DFT results

ordered Mg0.5Cd0.25Zn0.25Te (space group Amm2, #38), neutral V(Te) (next to 1 Cd, 2 Mg and 1 Zn), 48-atom supercell, referenced to the pure elements by r2SCAN+SOC (remark: doubtful: it includes the strain energy of another functional's geometry) => defect formation energy 3.13 eV